Crystal & Space group & System & Theory & Result \\
\hline
Hf5Zr3N8 & Cm & -2% uniaxial strain along [010] & PET-OMAD-S (machine-learned potential) & strain energy per atom 4.633 meV/atom; uniaxial tensile stress (negative in compression) -6.520 GPa \\
CO2 & Ima2 & +2% equibiaxial strain in (010), other strain components zero & MACE-MPA-0 (machine-learned potential) & strain energy per atom 8.670 meV/atom; average in-plane stress (tensile positive) 6.906 GPa \\